MgLu3C (Pm-3m) | DFT-PBEsol | polycrystalline Poisson's ratio ν (Hill average) 0.274 | longitudinal wave velocity of the polycrystalline aggregate 3.921 km s⁻¹ | shear sound speed (polycrystalline) 2.189 km s⁻¹ | elastic Debye temperature θD 259.1 K